Computed values

compound  symmetry  case  theory  remark  result
Pb6CdSe7  I4/mmm  +1% biaxial strain in the (110) plane  r²SCAN  -  strain energy 2.159 meV per atom; average in-plane normal stress (+ tensile, − compressive) 1.157 GPa
AlAsGa₂P₂  I4̄m2, tetragonal  -2.25% isotropic strain within the (001) plane  LDA  -  strain energy 9.227 meV per atom; average in-plane normal stress (+ tensile, − compressive) -3.203 GPa
AlGaIn₂S₄  Cm, monoclinic  +1% biaxial strain in (010), no Poisson relaxation  GGA-PBEsol  -  strain energy 1.219 meV per atom; average in-plane normal stress (+ tensile, − compressive) 0.822 GPa
Ge₂O₇ScY  C2, monoclinic  -0.8% isotropic strain within the (001) plane  MACE-MPA-0 (machine-learned potential)  -  strain energy 0.995 meV per atom; average in-plane normal stress (+ tensile, − compressive) -1.484 GPa
Hf₂Sn  Cmmm, orthorhombic  +2% isotropic strain within the (100) plane  PET-OMat-S (machine-learned potential)  -  strain energy 5.032 meV per atom; average in-plane normal stress (+ tensile, − compressive) 1.996 GPa
Al₂B₄N₃P₃  C222, orthorhombic  +3% [100] uniaxial strain  GGA-PBEsol  -  strain energy 9.718 meV per atom; tension-positive uniaxial stress 10.50 GPa
Cs3RbBr4  Cmmm  +2% uniaxial strain along [001]  GGA-PBEsol  -  strain energy 0.599 meV per atom; tension-positive uniaxial stress 0.216 GPa
Al₄MgSr  P6/mmm, hexagonal  +1% [112̄0] uniaxial strain  PET-MAD-S 1.6 (machine-learned potential)  -  strain energy 0.493 meV per atom; tension-positive uniaxial stress 0.711 GPa
STa₆Te₃  Amm2, orthorhombic  -3% strain along the [010] axis, no transverse cell relaxation  HSE06+D3(BJ)  doubtful  strain energy 17.34 meV per atom
Ac2Lu2Te5S  Cm  -2.4% biaxial strain in the (010) plane  PET-MAD-S 1.6 (machine-learned potential)  -  strain energy 12.42 meV per atom; average in-plane normal stress (+ tensile, − compressive) -2.576 GPa
MgCN₂ (magnesium cyanamide)  P6₃/mmc, hexagonal  sheared by +2.25% between the [11̄00] and [112̄0] axes  PET-MAD-S 1.6 (machine-learned potential)  -  strain energy 0.899 meV per atom; shear stress τ 1.194 GPa
CdGeSe₄Zn  I4̄, tetragonal  -1.2% [100] uniaxial strain  PET-MAD-S 1.6+D3(BJ) (machine-learned potential)  -  strain energy 0.227 meV per atom; tension-positive uniaxial stress -0.295 GPa
Bi₃S₃SbTe₃  Pm, monoclinic  -2.4% strain along the [010] axis, no transverse cell relaxation  rVV10  -  strain energy 4.601 meV per atom; tension-positive uniaxial stress -2.023 GPa
TaPtGa  F-43m  +2% uniaxial strain along [110], other dimensions held  PET-OMAD-S (machine-learned potential)  -  strain energy 6.326 meV per atom; tension-positive uniaxial stress 5.549 GPa
CrMn₂Ni  Fm3̄m, cubic  +3.6% isotropic strain within the (001) plane  MEAM (force field)  -  strain energy 10.41 meV per atom; average in-plane normal stress (+ tensile, − compressive) 4.499 GPa
Pb₄S₄SeSn  R3̄m, rhombohedral  +1% isotropic strain within the (0001) plane  GAM  -  strain energy 1.278 meV per atom; average in-plane normal stress (+ tensile, − compressive) 0.752 GPa
CdSb₂  I4₁22, tetragonal  +1.5% biaxial strain in (110), no Poisson relaxation  r²SCAN  -  strain energy 3.810 meV per atom; average in-plane normal stress (+ tensile, − compressive) 1.216 GPa
CaAl2Te4  P4/nbm  +0.5% biaxial strain in the (001) plane  SevenNet-l3i5 (machine-learned potential)  -  strain energy 0.239 meV per atom; average in-plane normal stress (+ tensile, − compressive) 0.237 GPa
OSb₂Sr₄  I4mm, tetragonal  +2% strain along the [001] axis, no transverse cell relaxation  SevenNet-0+D3(BJ) (machine-learned potential)  doubtful  strain energy 2.527 meV per atom; tension-positive uniaxial stress 1.271 GPa
AsGa₂InP₂  I4̄m2, tetragonal  +2.4% isotropic strain within the (001) plane  GFN1-xTB (tight binding)  -  strain energy 7.337 meV per atom; average in-plane normal stress (+ tensile, − compressive) 2.014 GPa
B20 CoSi  P213  +3% uniaxial strain along [111]  vdW-DF2  -  strain energy 7.105 meV per atom; tension-positive uniaxial stress 6.477 GPa
Ba₄SSe₃  Cmmm, orthorhombic  +2.4% isotropic strain within the (100) plane  r²SCAN  -  strain energy 9.424 meV per atom; average in-plane normal stress (+ tensile, − compressive) 1.706 GPa
half-Heusler FeSbTa  -  +1.6% isotropic strain within the (111) plane  GGA-PBEsol  -  strain energy 8.103 meV per atom; average in-plane normal stress (+ tensile, − compressive) 4.767 GPa
Au2SbAsS4  P1  -2% biaxial strain in the (010) plane  GGA-PBEsol  -  strain energy 2.009 meV per atom; average in-plane normal stress (+ tensile, − compressive) -0.651 GPa
AgSSeY  Cmm2, orthorhombic  +2.25% [010] uniaxial strain  vdW-DF-cx  -  strain energy 3.078 meV per atom; tension-positive uniaxial stress 1.967 GPa
tetragonal zircon BiVO4  I41/amd  +4.5% uniaxial strain along [001]  GGA-PBEsol  -  strain energy 16.67 meV per atom; tension-positive uniaxial stress 7.963 GPa
Zr2VAl3  R-3m  +2.4% uniaxial strain along [0001], other dimensions held  PET-OMat-S (machine-learned potential)  -  strain energy 5.588 meV per atom; tension-positive uniaxial stress 4.275 GPa
GaAlB2N4  Amm2  +0.8% biaxial strain in the (001) plane  GGA-PBEsol  -  strain energy 1.440 meV per atom; average in-plane normal stress (+ tensile, − compressive) 3.704 GPa
Al₅P₄Sb  R3m, rhombohedral  +1% isotropic strain within the (0001) plane  PET-OMAD-S (machine-learned potential)  -  strain energy 2.058 meV per atom; average in-plane normal stress (+ tensile, − compressive) 1.469 GPa
tetragonal perovskite strontium hafnate  -  +3% isotropic strain within the (001) plane  rMS-RPBEl  -  strain energy 21.32 meV per atom; average in-plane normal stress (+ tensile, − compressive) 8.087 GPa
MoN (molybdenum mononitride)  P6₃/mmc, hexagonal  +0.5% [0001] uniaxial strain  MACE-MPA-0 (machine-learned potential)  -  strain energy 0.570 meV per atom; tension-positive uniaxial stress 3.660 GPa
HgGaAlS3Se  P1  -3% biaxial strain in the (010) plane  GGA-PBEsol  -  strain energy 10.34 meV per atom; average in-plane normal stress (+ tensile, − compressive) -2.467 GPa